At the TASK level, SnKH (P21/m, No. 11) shows a theoretical VBM–CBM gap of 1.24 eV.
At the M06-HF level, MgZnO2 (R3m) (-1.5% biaxial strain in the (0001) plane) shows a theoretical VBM–CBM gap of 11.02 eV. When Mg0.5Zn0.5O (alloy) is measured, the band gap is 4.5 eV (film, metastable solid solution).
At the r²SCAN+SOC level, WHfN2 (P-6m2, No. 187) shows a theoretical VBM–CBM gap of 0.00 eV.
At the HSE06 level, InCdSbSe (R3m, No. 160) shows a theoretical VBM–CBM gap of 0.42 eV.
At the HSE06 level, Cs2Ge2BrCl5 (Cm, No. 8) shows a theoretical VBM–CBM gap of 3.58 eV.
According to PBEsol, In3Au2 (P-3m1, No. 164) has a theoretical VBM–CBM gap of 0.00 eV.
According to r²SCAN, Sn2VTiO8 (Immm, No. 71) has a theoretical VBM–CBM gap of 0.86 eV.
According to r²SCANh, GeSiC2 (P-6m2, No. 187) (at a pressure of 3 GPa) has a theoretical VBM–CBM gap of 2.07 eV.
According to HISS, Mo2Ti3Si2C7 (R3m, No. 160) has a theoretical VBM–CBM gap of 0.00 eV.
At the HSEsol level, 3R-niobium disulphide (ε_biax = +1% in the (0001) plane) shows a theoretical VBM–CBM gap of 0.00 eV. Experiment gives unstrained NbS2 (2H, P63/mmc) a band gap of 0 eV (a metal, no gap).
At the HISS level, GaPt2Zr2As (I-42d, No. 122) (at the lattice parameters of Zr2Pt2GaSb) shows a theoretical VBM–CBM gap of 1.42 eV.
According to optB88-vdW+U, LuCuO2 (P63/mmc) has a theoretical VBM–CBM gap of 2.89 eV.
According to RS-DDH, CuLi4KO2Se (P4/mmm, No. 123) has a theoretical VBM–CBM gap of 3.50 eV.
At the mBJ level, stannite-type CZGSe (strained +3.6% in shear between [001] and [100]) shows a theoretical VBM–CBM gap of 0.45 eV. Experiment gives unstrained Cu2ZnGeSe4 (tetragonal) a band gap of 1.63 eV.
According to HISS+SOC, MgB2GeO6 (R-3, No. 148) (ε_biax = +3% in the (11-20) plane) has a theoretical VBM–CBM gap of 7.37 eV.
At the HSE06+D3(BJ) level, Sn3TiS6Te2 (P3m1, No. 156) shows a theoretical VBM–CBM gap of 0.00 eV.
According to r²SCAN, CaBa2Se3 (P-3m1, No. 164) (at the lattice parameters of Ba2CaTe3) has a theoretical VBM–CBM gap of 2.56 eV.
According to HSE06, B4PAsSb2 (R3m) (+0.5% uniaxial strain along [11-20]) has a theoretical VBM–CBM gap of 1.06 eV.
According to PBEsol+D3, BiSrBaF (P4/nmm, No. 129) has a theoretical VBM–CBM gap of 0.72 eV.
At the HSE06 level, In2PSb (I-42d, No. 122) shows a theoretical VBM–CBM gap of 0.70 eV.
According to HISS, PbSi3CGe3 (Amm2, No. 38) has a theoretical VBM–CBM gap of 0.00 eV.
According to DD-r²SCANH, InAgSiS4 (I-4, No. 82) (at the lattice parameters of AgInSiSe4) has a theoretical VBM–CBM gap of 3.17 eV.
According to AM05, Ge2CN4 (Aea2) (on the lattice of Si2CN4) has a theoretical VBM–CBM gap of 3.96 eV.
According to r²SCAN, AlMoNb2 (Ama2, No. 40) (at the lattice parameters of W2MoAl) has a theoretical VBM–CBM gap of 0.00 eV.